{"formula": "cyclopentadienyl on the Mo(110) surface", "case": "slab cell with a surface area of 1.75 nm²", "xc": "optB88-vdW//rev-vdW-DF2", "remark": "not checked against measurements", "average formation energy per adsorbed species at 4.0 per square nanometre, relative to CH4 and H2 in the gas phase [eV]": 4.23}
{"formula": "CHC/θ-CuAl2(001), Al-terminated surface", "case": "slab cell with a surface area of 1.46 nm²", "xc": "RPBE//rev-vdW-DF2", "remark": "not checked against measurements; the surface itself rearranges; may be far too high, as forms that rebuild the surface were set aside", "average formation energy per adsorbed species at 8.2 per square nanometre, relative to CH4 and H2 in the gas phase [eV]": 4.17, "average formation energy per adsorbed species at 9.6 per square nanometre, relative to CH4 and H2 in the gas phase [eV]": 4.26}
{"formula": "an adlayer of MeCp on Al/Sc-terminated Al3Sc(111)", "case": "1.16 nm² cell", "xc": "optB88-vdW//rev-vdW-DF2", "remark": "not checked against measurements", "average formation energy per adsorbed species at 0.9 per square nanometre, relative to CH4 and H2 in the gas phase [eV]": 4.81, "average formation energy per adsorbed species at 1.7 per square nanometre, relative to CH4 and H2 in the gas phase [eV]": 4.87, "average formation energy per adsorbed species at 2.6 per square nanometre, relative to CH4 and H2 in the gas phase [eV]": 4.99}
{"formula": "CH/Cu(111)", "case": "slab cell with a surface area of 0.9 nm²", "xc": "RPBE//rev-vdW-DF2", "remark": "the surface itself rearranges; at best metastable in rev-vdW-DF2", "average formation energy per adsorbed species at 8.9 per square nanometre, relative to CH4 and H2 in the gas phase [eV]": 2.92}
{"formula": "atomic nitrogen adsorbed as a layer on Al-terminated NiAl(100)", "case": "slab cell with a surface area of 1.0 nm²", "xc": "rev-vdW-DF2", "remark": "not checked against measurements; the surface itself rearranges", "average formation energy per adsorbate at a coverage of 12.1 nm⁻², relative to gas-phase N2 [eV]": -1.51, "average formation energy per adsorbate at a coverage of 13.1 nm⁻², relative to gas-phase N2 [eV]": -1.36}
{"formula": "an adlayer of atomic N on Hf/N-terminated HfN(100)", "case": "1.03 nm² cell", "xc": "rev-vdW-DF2", "remark": "not checked against measurements; the surface itself rearranges; the program warned about an electronic state", "average formation energy per adsorbate at a coverage of 3.9 nm⁻², relative to gas-phase N2 [eV]": 0.37, "average formation energy per adsorbate at a coverage of 10.7 nm⁻², relative to gas-phase N2 [eV]": 0.50, "average formation energy per adsorbate at a coverage of 11.7 nm⁻², relative to gas-phase N2 [eV]": 0.61}
{"formula": "cyclopentadienyl on the Ru(10-15) surface", "case": "slab cell with a surface area of 1.35 nm²", "xc": "optB88-vdW//rev-vdW-DF2", "remark": "not checked against measurements", "average formation energy per adsorbed species at 0.7 per square nanometre, relative to CH4 and H2 in the gas phase [eV]": 3.41, "average formation energy per adsorbed species at 1.5 per square nanometre, relative to CH4 and H2 in the gas phase [eV]": 3.51, "average formation energy per adsorbed species at 2.2 per square nanometre, relative to CH4 and H2 in the gas phase [eV]": 3.55, "average formation energy per adsorbed species at 3.0 per square nanometre, relative to CH4 and H2 in the gas phase [eV]": 3.63, "average formation energy per adsorbed species at 4.4 per square nanometre, relative to CH4 and H2 in the gas phase [eV]": 4.60}
{"formula": "H/CoSi2(110) adlayer system with atomic H on the mixed Co/Si termination", "case": "slab cell with a surface area of 1.21 nm²", "xc": "rev-vdW-DF2", "remark": "not checked against measurements; lies above a mixture of thinner and denser layers in rev-vdW-DF2", "average formation energy per adsorbate at a coverage of 2.5 nm⁻², relative to gas-phase H2 [eV]": -0.27}
{"formula": "layer of SiCl adsorbed on the nickel/silicon-terminated (010) face of NiSi (indexed with b < a < c)", "case": "slab cell with a surface area of 1.16 nm²", "xc": "optB88-vdW//rev-vdW-DF2", "remark": "not checked against measurements; lies above a mixture of thinner and denser layers in rev-vdW-DF2", "E_f/adsorbate (mean) at 3.5 per nm², gas references SiH4, HCl and H2 [eV]": -1.83, "E_f/adsorbate (mean) at 5.2 per nm², gas references SiH4, HCl and H2 [eV]": -1.85}
{"formula": "an adlayer of OH on Sc/Si-terminated ScSi(010) (axes c < a < b)", "case": "1.16 nm² cell", "xc": "optB88-vdW//rev-vdW-DF2", "remark": "not checked against measurements; the surface itself rearranges; may be far too high, as forms that rebuild the surface were set aside", "average formation energy per adsorbed species at 14.6 per square nanometre, relative to H2O and H2 in the gas phase [eV]": -1.51, "average formation energy per adsorbed species at 15.5 per square nanometre, relative to H2O and H2 in the gas phase [eV]": -1.41}
{"formula": "overlayer of NH2 on Si-terminated TaSi2(10-12)", "case": "slab cell with a surface area of 1.53 nm²", "xc": "RPBE//rev-vdW-DF2", "remark": "not checked against measurements; the surface itself rearranges; lies above a mixture of thinner and denser layers in rev-vdW-DF2", "average formation energy per adsorbed species at 13.8 per square nanometre, relative to NH3 and H2 in the gas phase [eV]": 0.17}
{"formula": "CN/Ir(111)", "case": "slab cell with a surface area of 1.03 nm²", "xc": "r2SCAN+rVV10//rev-vdW-DF2", "E_f/adsorbate (mean) at 9.7 per nm², gas references CH4, NH3 and H2 [eV]": 3.09, "E_f/adsorbate (mean) at 10.7 per nm², gas references CH4, NH3 and H2 [eV]": 3.19, "E_f/adsorbate (mean) at 11.6 per nm², gas references CH4, NH3 and H2 [eV]": 3.28, "E_f/adsorbate (mean) at 15.5 per nm², gas references CH4, NH3 and H2 [eV]": 3.73}
{"formula": "overlayer of SiF on Si-terminated Mo3Si(110)", "case": "slab cell with a surface area of 1.35 nm²", "xc": "r2SCAN+rVV10//rev-vdW-DF2", "remark": "not checked against measurements; at best metastable in rev-vdW-DF2", "E_f/adsorbate (mean) at 12.6 per nm², gas references HF, SiH4 and H2 [eV]": -1.33, "E_f/adsorbate (mean) at 13.3 per nm², gas references HF, SiH4 and H2 [eV]": -1.26}
{"formula": "CH3O-covered Si-terminated (10-11) surface of hexagonal MoSi2", "case": "slab cell with a surface area of 1.07 nm²", "xc": "rev-vdW-DF2", "remark": "not checked against measurements; the surface itself rearranges; at best metastable in rev-vdW-DF2", "E_f/adsorbate (mean) at 9.4 per nm², gas references CH4, H2O and H2 [eV]": 0.18}
{"formula": "an adlayer of SiH on Rh(111)", "case": "1.01 nm² cell", "xc": "RPBE//rev-vdW-DF2", "remark": "lies above a mixture of thinner and denser layers in rev-vdW-DF2", "average formation energy per adsorbed species at 13.9 per square nanometre, relative to SiH4 and H2 in the gas phase [eV]": -0.71}
{"formula": "an adlayer of OH on Si-terminated C49-TiSi2(021) (axes a < c < b)", "case": "1.36 nm² cell", "xc": "r2SCAN+rVV10//rev-vdW-DF2", "remark": "not checked against measurements; the surface itself rearranges", "average formation energy per adsorbed species at 9.6 per square nanometre, relative to H2O and H2 in the gas phase [eV]": -1.25, "average formation energy per adsorbed species at 11.1 per square nanometre, relative to H2O and H2 in the gas phase [eV]": -1.23, "average formation energy per adsorbed species at 17.7 per square nanometre, relative to H2O and H2 in the gas phase [eV]": -1.17}